First-principles data

In-Ga-Zn oxide (amorphous, 5:1:6 metal atomic ratio), In atom (bonded to 5 O; 3.96 Å from the defect) at interstitial H (charge +1; as a hydroxyl; nearest metals Zn at 2.5 Å, Zn at 2.5 Å, Zn at 2.5 Å, Zn at 2.6 Å and Zn at 2.8 Å) / LAK on r2SCAN geometries (remark: such values missed their lab check, which had only other elements; a learned potential made the glass; includes a lasting rearrangement of the glass; the sign means little, as η is near 1) / indium-115 quadrupolar coupling C_Q: -166 MHz
In-Ga-Zn oxide (amorphous, 5:1:3 metal atomic ratio), In atom (bonded to 5 O; 2.64 Å from the defect) at an O vacancy holding two H (charge +2; as one H on metal and a hydroxyl; the missing O was bonded to 2 In and 2 Zn; nearest metals In at 1.9 Å, Zn at 2.1 Å, Zn at 2.2 Å, In at 2.6 Å and Zn at 3.7 Å) / r2SCAN (remark: such values missed their lab check, which had only other elements; a learned potential made the glass) / indium-115 quadrupolar coupling C_Q: 203 MHz / asymmetry parameter of the nuclear quadrupole interaction: 0.72
In-Ga-Zn oxide (amorphous, 1:4:1 metal atomic ratio), In atom (bonded to 6 O; 3.27 Å from the defect) at an O vacancy holding two H (charge +2; as one H on metal and a hydroxyl; the missing O was bonded to 1 In, 1 Ga and 2 Zn; nearest metals Zn at 1.9 Å, Zn at 2.0 Å, Ga at 2.2 Å, In at 2.4 Å and Ga at 3.5 Å) / HSE06 on r2SCAN geometries (remark: such values missed their lab check, which had only other elements; a learned potential made the glass; the structure isn't a minimum in HSE06; the sign means little, as η is near 1) / indium-115 quadrupolar coupling C_Q: 250 MHz
In-Ga-Zn oxide (amorphous, 2:3:1 metal atomic ratio), In atom (bonded to 6 O; to 5 O without the defect; 2.84 Å from the defect) at an O vacancy (charge +2; the missing O was bonded to 4 In; nearest metals In at 2.2 Å, In at 2.4 Å, In at 2.6 Å, Ga at 2.7 Å and In at 2.8 Å) / r2SCAN (remark: such values missed their lab check, which had only other elements; a learned potential made the glass) / indium-115 quadrupolar coupling C_Q: 363 MHz / asymmetry parameter of the nuclear quadrupole interaction: 0.71
amorphous In-Ga-Zn oxide (In:Ga:Zn = 2:1:2), In atom (neighbours O at 2.04, 2.07, 2.12, 2.28 and 2.45 Å; nearest metal In at 3.19 Å; 2.77 Å from the defect) at interstitial H (charge +1; as a hydroxyl; nearest metals Zn at 2.5 Å, Zn at 2.6 Å, In at 2.8 Å, In at 2.8 Å and In at 3.2 Å) / HSE06 on r2SCAN geometries (remark: such values missed their lab check, which had only other elements; a learned potential made the glass; includes a lasting rearrangement of the glass) / indium-115 quadrupolar coupling C_Q: -402 MHz / asymmetry parameter of the nuclear quadrupole interaction: 0.65
amorphous In-Ga-O with In:Ga = 2:1, In atom (bonded to 5 O; to 6 O without the defect; 2.69 Å from the defect) at interstitial H (charge -1; as H on metal; nearest metals In at 1.7 Å, In at 2.7 Å, In at 2.9 Å, In at 3.3 Å and In at 3.4 Å) / r2SCAN (remark: such values missed their lab check, which had only other elements; a learned potential made the glass; usually not the lowest form at this charge; includes a lasting rearrangement of the glass) / indium-115 quadrupolar coupling C_Q: -195 MHz / asymmetry parameter of the nuclear quadrupole interaction: 0.76
In-Ga-Zn oxide (amorphous, 3:2:1 metal atomic ratio), In atom (bonded to 6 O; 3.82 Å from the defect) at an O vacancy holding two H (charge 0; as two H on metals; the missing O was bonded to 1 In and 2 Ga; nearest metals Ga at 2.1 Å, In at 2.1 Å, Ga at 2.4 Å, Ga at 3.2 Å and In at 3.7 Å) / r2SCAN (remark: such values missed their lab check, which had only other elements; a learned potential made the glass) / indium-115 quadrupolar coupling C_Q: -181 MHz / asymmetry parameter of the nuclear quadrupole interaction: 0.59
amorphous In-Ga-Zn oxide (In:Ga:Zn = 2:2:1), In atom (bonded to 5 O; to 6 O without the defect; 3.27 Å from the defect) at interstitial H (charge +1; as a hydroxyl; nearest metals In at 2.7 Å, Zn at 2.9 Å, In at 3.0 Å, Zn at 3.0 Å and In at 3.0 Å) / r2SCAN (remark: such values missed their lab check, which had only other elements; a learned potential made the glass; includes a lasting rearrangement of the glass) / indium-115 quadrupolar coupling C_Q: 121 MHz / asymmetry parameter of the nuclear quadrupole interaction: 0.32
amorphous In2O3, In atom (bonded to 6 O; 2.54 Å from the defect) at interstitial H (charge +1; as a hydroxyl; nearest metals In at 2.5 Å, In at 2.6 Å, In at 2.7 Å, In at 2.8 Å and In at 2.9 Å) / HSE06 on r2SCAN geometries (remark: such values missed their lab check, which had only other elements; a learned potential made the glass) / indium-115 quadrupolar coupling C_Q: 165 MHz
In-Ga-Zn oxide (amorphous, 3:1:1 metal atomic ratio), In atom (bonded to 5 O at 2.01 to 2.20 Å), defect-free, melt-quenched sample 5 / r2SCAN with semicore states (remark: such values missed their lab check, which had only other elements; a learned potential made the glass) / indium-115 quadrupolar coupling C_Q: -214 MHz
amorphous In-Zn-O with In:Zn = 5:1, In atom (bonded to 5 O at 2.08 to 2.22 Å) (the lower in coupling of 2 such), defect-free, melt-quenched sample 5 / LAK on r2SCAN geometries (remark: such values missed their lab check, which had only other elements; a learned potential made the glass) / indium-115 quadrupolar coupling C_Q: 240 MHz
amorphous In-Zn-O with In:Zn = 1:1, In atom (bonded to 5 O; 2.28 Å from the defect) at an O vacancy (charge +2; the missing O was bonded to 4 In; nearest metals In at 2.3 Å, In at 2.5 Å, In at 2.7 Å, In at 2.8 Å and Zn at 3.1 Å) / LAK on r2SCAN geometries (remark: such values missed their lab check, which had only other elements; a learned potential made the glass; includes a lasting rearrangement of the glass) / indium-115 quadrupolar coupling C_Q: 174 MHz
amorphous In-Zn-O with In:Zn = 1:2, In atom (with a share of the trapped electrons; neighbours O at 2.09, 2.09, 2.10 and 2.20 Å; nearest metal In at 2.79 Å; 5.31 Å from the defect) at interstitial H (charge -1; as a hydroxyl; nearest metals Zn at 2.3 Å, Zn at 2.4 Å, In at 2.8 Å, Zn at 3.0 Å and In at 3.0 Å) / r2SCAN (remark: such values missed their lab check, which had only other elements; a learned potential made the glass; it may ionize in a larger cell; metals trap two of the electrons, and in HSE06 such forms are almost never as stable as charge +1) / indium-115 quadrupolar coupling C_Q: 308 MHz / asymmetry parameter of the nuclear quadrupole interaction: 0.33
amorphous In-Zn-O with In:Zn = 2:1, In atom (bonded to 5 O and 1 H; to 6 O without the defect; 2.02 Å from the defect) at an O vacancy holding one H (charge +1; as H on metal; the missing O was bonded to 3 In; nearest metals In at 2.0 Å, In at 2.3 Å, In at 3.4 Å, In at 3.6 Å and In at 3.8 Å) / r2SCAN (remark: such values missed their lab check, which had only other elements; a learned potential made the glass) / indium-115 quadrupolar coupling C_Q: -128 MHz / asymmetry parameter of the nuclear quadrupole interaction: 0.45
In-Ga-Zn oxide (amorphous, 2:1:3 metal atomic ratio), In atom (bonded to 6 O at 2.07 to 2.34 Å), defect-free, melt-quenched sample 7 / r2SCAN with semicore states (remark: such values missed their lab check, which had only other elements; a learned potential made the glass; the sign means little, as η is near 1) / indium-115 quadrupolar coupling C_Q: 222 MHz
amorphous In-Ga-O with In:Ga = 1:1, In atom (bonded to 5 O; 3.81 Å from the defect) at an O vacancy holding one H (charge +1; as H on metal; the missing O was bonded to 1 In and 2 Ga; nearest metals Ga at 1.9 Å, Ga at 1.9 Å, In at 2.4 Å, In at 3.4 Å and Ga at 3.5 Å) / LAK on r2SCAN geometries (remark: such values missed their lab check, which had only other elements; a learned potential made the glass) / indium-115 quadrupolar coupling C_Q: 204 MHz
amorphous In-Ga-Zn oxide (In:Ga:Zn = 4:1:1), In atom (bonded to 5 O; to 6 O without the defect; 2.37 Å from the defect) at an O vacancy (charge +2; the missing O was bonded to 3 In; nearest metals In at 2.3 Å, In at 2.4 Å, In at 2.8 Å, In at 3.6 Å and In at 3.6 Å) / r2SCAN (remark: such values missed their lab check, which had only other elements; a learned potential made the glass; includes a lasting rearrangement of the glass; the sign means little, as η is near 1) / indium-115 quadrupolar coupling C_Q: 187 MHz / asymmetry parameter of the nuclear quadrupole interaction: 0.93
In-Ga-Zn oxide (amorphous, 1:3:2 metal atomic ratio), In atom (bonded to 5 O at 2.04 to 2.17 Å), defect-free, melt-quenched sample 6 / LAK on r2SCAN geometries (remark: such values missed their lab check, which had only other elements; a learned potential made the glass) / indium-115 quadrupolar coupling C_Q: 281 MHz
amorphous In-Ga-O with In:Ga = 3:1, In atom (bonded to 6 O; 3.95 Å from the defect) at an O vacancy (charge +2; the missing O was bonded to 2 In and 2 Ga; nearest metals Ga at 2.0 Å, Ga at 2.1 Å, In at 2.6 Å, In at 2.7 Å and In at 3.6 Å) / HSE06 on r2SCAN geometries (remark: such values missed their lab check, which had only other elements; a learned potential made the glass) / indium-115 quadrupolar coupling C_Q: 224 MHz
In-Ga-Zn oxide (amorphous, 10:1:1 metal atomic ratio), In atom (bonded to 6 O at 2.08 to 2.44 Å), defect-free, melt-quenched sample 7 / r2SCAN with semicore states (remark: such values missed their lab check, which had only other elements; a learned potential made the glass) / indium-115 quadrupolar coupling C_Q: -243 MHz
amorphous In-Zn-O with In:Zn = 1:5, In atom (bonded to 4 O; 3.79 Å from the defect) at interstitial H (charge -1; as a hydroxyl; nearest metals Zn at 2.5 Å, Zn at 2.5 Å, Zn at 2.6 Å, Zn at 2.7 Å and In at 2.9 Å) / HSE06 on r2SCAN geometries (remark: such values missed their lab check, which had only other elements; a learned potential made the glass; it may ionize in a larger cell; metals trap two of the electrons, and in HSE06 such forms are almost never as stable as charge +1; includes a lasting rearrangement of the glass) / indium-115 quadrupolar coupling C_Q: -216 MHz
amorphous In-Ga-O with In:Ga = 1:2, In atom (bonded to 6 O at 2.11 to 2.29 Å) (the higher in coupling of 2 such), defect-free, melt-quenched sample 5 / r2SCAN with semicore states (remark: such values missed their lab check, which had only other elements; a learned potential made the glass) / indium-115 quadrupolar coupling C_Q: 224 MHz
In-Ga-Zn oxide (amorphous, 1:2:1 metal atomic ratio), In atom (bonded to 5 O; 3.24 Å from the defect) at an O vacancy (charge +2; the missing O was bonded to 1 In and 2 Ga; nearest metals Ga at 2.1 Å, Ga at 2.3 Å, In at 3.2 Å, In at 3.4 Å and Ga at 3.5 Å) / LAK on r2SCAN geometries (remark: such values missed their lab check, which had only other elements; a learned potential made the glass; the structure isn't a minimum in HSE06; includes a lasting rearrangement of the glass) / indium-115 quadrupolar coupling C_Q: 328 MHz
InGaZnO₄ in the amorphous phase, In atom (bonded to 5 O; 2.73 Å from the defect) at an O vacancy with one H 2.7 Å away (charge -1; as H on metal; the missing O was bonded to 1 In and 3 Zn; the metals nearest to the vacant site are In at 1.4 Å, Zn at 2.2 Å, Zn at 2.4 Å, Zn at 3.0 Å and In at 3.2 Å) / r2SCAN (remark: such values missed their lab check, which had only other elements; a learned potential made the glass; metals trap two of the electrons, and in HSE06 such forms are almost never as stable as charge +1; includes a lasting rearrangement of the glass) / indium-115 quadrupolar coupling C_Q: 273 MHz / asymmetry parameter of the nuclear quadrupole interaction: 0.72
In-Ga-Zn oxide (amorphous, 1:1:4 metal atomic ratio), In atom (bonded to 6 O; to 5 O without the defect; 3.09 Å from the defect) at an O vacancy (charge +2; the missing O was bonded to 1 Ga and 3 Zn; nearest metals Ga at 1.8 Å, Zn at 2.0 Å, Zn at 2.3 Å, Zn at 2.5 Å and Ga at 2.9 Å) / r2SCAN (remark: such values missed their lab check, which had only other elements; a learned potential made the glass) / indium-115 quadrupolar coupling C_Q: 281 MHz / asymmetry parameter of the nuclear quadrupole interaction: 0.51
amorphous In-Ga oxide (In:Ga = 1:5), In atom (with a share of the trapped electrons; neighbours O at 2.19, 2.22, 2.32 and 2.33 Å; nearest metal Ga at 2.78 Å; 2.63 Å from the defect) at interstitial H (charge -1; as a hydroxyl; nearest metals Ga at 2.4 Å, In at 2.6 Å, Ga at 2.7 Å, Ga at 2.9 Å and Ga at 2.9 Å) / LAK on r2SCAN geometries (remark: such values missed their lab check, which had only other elements; a learned potential made the glass; metals trap two of the electrons, and in HSE06 such forms are almost never as stable as charge +1) / indium-115 quadrupolar coupling C_Q: -359 MHz / asymmetry parameter of the nuclear quadrupole interaction: 0.66
amorphous In-Zn-O with In:Zn = 1:3, In atom (bonded to 6 O; to 5 O without the defect; 3.56 Å from the defect) at an O vacancy holding one H (charge +1; as H on metal; the missing O was bonded to 3 In and 1 Zn; nearest metals In at 2.0 Å, In at 2.3 Å, Zn at 2.6 Å, In at 2.7 Å and In at 3.6 Å) / r2SCAN (remark: such values missed their lab check, which had only other elements; a learned potential made the glass) / indium-115 quadrupolar coupling C_Q: -218 MHz / asymmetry parameter of the nuclear quadrupole interaction: 0.86